Computed values

single Mo adatom at a close-packed step on Mo(110) with 50% In in the edge row, at every other site / transition-state theory on PBEsol with r2SCAN+rVV10's prefactor (remark: the same calculation in r2SCAN+rVV10 missed its lab check on barriers; the adatom is metastable, as it's lower once it enters or rearranges the surface; the added element's arrangement is assumed) / single-path hop rate of a step-attached adatom along the step foot at 25 °C 0.0030 s⁻¹ / single-path hop rate of a step-attached adatom along the step foot at 100 °C 2.8 s⁻¹ / single-path hop rate of a step-attached adatom along the step foot at 250 °C 7000 s⁻¹ / single-path hop rate of a step-attached adatom along the step foot at 400 °C 530000 s⁻¹
lone Cu adatom at a step of Rh(100) whose edge runs along a close-packed row / transition-state theory on PBEsol (remark: the same calculation in r2SCAN+rVV10 missed its lab check on barriers) / single-path hop rate of a step-attached adatom along the step foot at 25 °C 4900 s⁻¹ / single-path hop rate of a step-attached adatom along the step foot at 100 °C 320000 s⁻¹ / single-path hop rate of a step-attached adatom along the step foot at 250 °C 3.7e+07 s⁻¹ / single-path hop rate of a step-attached adatom along the step foot at 400 °C 5.1e+08 s⁻¹
a single Cu adatom at a close-packed step, with Ag in every second site of its edge, of Cu(100) / transition-state theory on RPBE with r2SCAN+rVV10's prefactor (remark: the same calculation in r2SCAN+rVV10 missed its lab check on barriers; the adatom is metastable, as it's lower once it enters or rearranges the surface; the added element's arrangement is assumed) / single-path hop rate of a step-attached adatom along the step foot at 25 °C 520000 s⁻¹ / single-path hop rate of a step-attached adatom along the step foot at 100 °C 1.2e+07 s⁻¹ / single-path hop rate of a step-attached adatom along the step foot at 250 °C 4.5e+08 s⁻¹ / single-path hop rate of a step-attached adatom along the step foot at 400 °C 3.3e+09 s⁻¹
isolated Ru adatom at the A-type step (square microfacet) of Ru(0001), with every third edge site occupied by Mg / transition-state theory on RPBE with PBEsol's prefactor (remark: the same calculation in r2SCAN+rVV10 missed its lab check on barriers; the adatom is metastable, as it's lower once it enters or rearranges the surface; the added element's arrangement is assumed) / single-path hop rate of a step-attached adatom along the step foot at 25 °C 1.7e-13 s⁻¹ / single-path hop rate of a step-attached adatom along the step foot at 100 °C 2.2e-08 s⁻¹ / single-path hop rate of a step-attached adatom along the step foot at 250 °C 0.016 s⁻¹ / single-path hop rate of a step-attached adatom along the step foot at 400 °C 28 s⁻¹